Simulation summary

LAK on r²SCAN geometries predicts that an O atom (neighbours Ga at 1.84 Å (which has 4 O), Ga at 1.85 Å (3 O), Zn at 1.93 Å (4 O); 3.35 Å from the defect) at an O vacancy holding one H (charge 0; as H on metal; the missing O was bonded to 2 Ga and 1 Zn; nearest metals Zn at 1.8 Å, Ga at 1.9 Å, Ga at 1.9 Å, Zn at 3.2 Å and In at 3.3 Å) in amorphous InGaZnO4 (remark: not checked against measurements; a learned potential made the glass; it may ionize in a larger cell; this form is never the stable one in HSE06) has a Fermi contact coupling A_iso of ¹⁷O of -68.8 MHz, a ¹⁷O HFC tensor principal value of least magnitude of -55.4 MHz, an intermediate-magnitude principal value of the ¹⁷O hyperfine tensor of -55.6 MHz and a ¹⁷O hyperfine coupling A_zz (largest-magnitude principal value) of -95.4 MHz.